Task: estimate the r²SCAN-D4//rev-vdW-DF2 result for solid Fe(C8H7)(C5H5) (C8H7 has SMILES CC#Cc1ccc[cH-]1) (molecular crystal, space group P-1, 4 formula units per primitive cell) (remark: the same calculation in rev-vdW-DF2 missed its lab check on differences between like compounds).
Answer: sublimation energy at 0 K without ZPE 92.7 kJ mol⁻¹, Δ$_{sub}$H at 298 K 86.7 kJ mol⁻¹ and ΔE$_{disp}$ (D4 part of the static sublimation energy) 56.1 kJ mol⁻¹